Computed values

[r²SCAN+D3(BJ)] ordered Ga0.6In0.4As0.8Sb0.2 (space group #160): theoretical bandgap energy = 0.00 eV
[DD-PBE0] CsKRb2Li4Te4 (space group I4mm): theoretical bandgap energy = 3.68 eV
[DD-RSH-CAM+SOC] Pb2ScLiO6 (space group #146), under uniaxial strain of +0.8% in the [11-20] direction: theoretical bandgap energy = 2.84 eV
[GW (G₀W₀@r²SCAN)] SnPb3F4Br4 (space group Cm), +1.6% uniaxial strain along [010]: theoretical bandgap energy = 3.74 eV
[PBE0-1/3+SOC] CaBa2Cl6 (space group #189): theoretical bandgap energy = 6.79 eV
[HSE12s+SOC] PtV (space group #123), (001)-plane biaxial strain: +2%: theoretical bandgap energy = 0.00 eV
[hybrid DFT (HSE06)] B3PAsSb (space group #8): theoretical bandgap energy = 1.30 eV
[AM05] Zr2AgAl (space group P4/mmm), +1.5% uniaxial strain along [110]: theoretical bandgap energy = 0.00 eV
[hybrid DFT (HSE06)] Cu5Au (space group C2/m), on the lattice of Cu5In: theoretical bandgap energy = 0.00 eV
[hybrid DFT (HSE06)] Cd2SnGeP4 (space group I-4): theoretical bandgap energy = 1.41 eV
[hybrid DFT (HSE06)] Au3C (space group #166): theoretical bandgap energy = 0.00 eV
[DFT (PBEsol)] AlSc5N6 (space group #10) (remark: doubtful: the gap is so narrow that the bands may be crossed or inverted): theoretical bandgap energy = 0.03 eV
[hybrid DFT (HSE06)] Al2Se5 (space group #87): theoretical bandgap energy = 2.38 eV
[HSE03] CuKSe (space group #63): theoretical bandgap energy = 2.49 eV
[hybrid DFT (HSE06)] AgTlTe (space group P-6m2): theoretical bandgap energy = 0.15 eV
[revM06] GaAlS3 (space group R3c): theoretical bandgap energy = 4.17 eV
[DFT (PBEsol)] α-BeO, (10-10)-plane biaxial strain: -2%: theoretical bandgap energy = 7.71 eV; vs experiment: unstrained BeO (P63mc): band gap 10.6 eV
[hybrid DFT (HSE06)] VRuTa3N5 (space group #156): theoretical bandgap energy = 0.00 eV
[DFT (r2SCAN)] SnZnSe3 (space group #148): theoretical bandgap energy = 0.77 eV
[HSE06+D3(BJ)] alpha-Bi2SeO5 (space group #39), (001)-plane biaxial strain: +3%: theoretical bandgap energy = 4.18 eV
[TPSS] CaCN2 (space group P63/mmc): theoretical bandgap energy = 3.90 eV
[MS1] LaFe2C2 (space group I4/mmm), +1.5% biaxial strain in the (001) plane: theoretical bandgap energy = 0.00 eV
[optB86b-vdW] Ni4PdSr (space group #187): theoretical bandgap energy = 0.00 eV
[MVS] Na3LuBr6 (space group R3): theoretical bandgap energy = 5.79 eV